{"compound": "La31Cr", "space_group": "No. 221", "method": "PBEsol", "lowest optical vibration at Γ [cm⁻¹]": 4, "highest vibration at Γ, without the longitudinal shift [cm⁻¹]": 104}
{"compound": "NaPd3S4", "space_group": "Pm-3n", "system": "(310) surface", "method": "r2SCAN", "work function [eV]": 4.83}
{"compound": "Hf3Al3C5", "space_group": "No. 194", "method": "r2SCAN+rVV10", "energy of formation [eV per atom]": -0.73}
{"compound": "InAlP2", "space_group": "P-4m2", "system": "interstitial Ar", "method": "r2SCAN, against HSE06's band edges", "defect's donor level, below the conduction-band bottom [eV]": 1.83, "defect's deepest level, from the nearer band edge [eV]": 0.44}